Computed values

1. ordered In₀.₅Ga₀.₅Te (space group I222, #23), uniaxially strained by +2% along [100]: PET-OMat-S (machine-learned potential) elastic strain energy 1.659 meV atom⁻¹, stress along the uniaxial loading direction (positive for tension) 0.845 GPa
2. ZnGaInO₄ (space group R3m, #160), biaxial ε_∥ = +1%, (0001) plane: DFT-PBEsol elastic strain energy 1.743 meV atom⁻¹, average in-plane stress (tensile positive) 2.531 GPa
3. NbHf₂TiO₈ (space group Pmmm, #47), biaxial ε_∥ = -1.2%, (100) plane: SevenNet-0 (machine-learned potential) elastic strain energy 3.221 meV atom⁻¹, average in-plane stress (tensile positive) -3.598 GPa
4. TiSi₃C₄ (space group P3m1, #156), biaxial ε_∥ = +0.8%, (0001) plane: DFT-PBEsol elastic strain energy 2.105 meV atom⁻¹, average in-plane stress (tensile positive) 3.817 GPa
5. Cd₂AsCl (space group P3m1, #156), biaxial ε_∥ = -3.6%, (0001) plane: DFT-PBE elastic strain energy 22.14 meV atom⁻¹, average in-plane stress (tensile positive) -3.119 GPa
6. D019 AlTi₃, uniaxially strained by +0.5% along [0001]: DFT-PBEsol elastic strain energy 0.132 meV atom⁻¹, stress along the uniaxial loading direction (positive for tension) 0.925 GPa
7. MoW₃S₂Se₆ (space group P3m1, #156), uniaxially strained by +1.2% along [112̄0]: PET-OMat-S+D3(BJ) (machine-learned potential) elastic strain energy 1.524 meV atom⁻¹, stress along the uniaxial loading direction (positive for tension) 2.087 GPa
8. NbTiN₂ (space group P4/mmm, #123), under uniaxial strain of +2% in the [100] direction, other dimensions fixed: DFT-PBE (remark: doubtful) elastic strain energy 5.167 meV atom⁻¹